[HSE06] CeThO4 (I41/amd): computed direct band gap = 3.55 eV
[r2SCAN] LiNbCu2 (I-4), face: (0 0 1): proportion of the equilibrium crystal habit covered by {001} faces = 61 %
[r2SCAN+U] Ni3O2(BO3) (Pbam): largest atomic magnetic moment = 1.72 Bohr magnetons, saturation magnetisation μ_0M_s = 0.43 T, Fermi-level spin polarization magnitude = 100 %, energy by which FM order is favored over the best competing order = -9 meV per magnetic atom
[r2SCAN] Bi5Ru2O12 (C2/m), neutral Bi vacancy, Bi-rich: E_f = 3.91 eV
[r2SCAN] MnIn4As5 (I-4): volume = 27.4 Å3/atom
[r2SCAN+U] Cr4Sb2O9 (C2/c): average surface energy of the equilibrium crystal shape = 0.90 J m-2, Wulff area fraction of the main facet family = 52 %, equilibrium morphology flatness = 2.2, crystal elongation from the Wulff construction = 1.01, E_f of a 5 nm nanoparticle = -1.944 eV per atom
[r2SCAN+rVV10] Tl2HgCdInTa3O14 (C2/m): B0 = 169 GPa
[r2SCAN] CrSi63 (P-43m): largest atomic magnetic moment = 2.63 Bohr magnetons, saturation magnetisation μ_0M_s = 0.00 T, energy by which FM order is favored over the best competing order = -14 meV per magnetic atom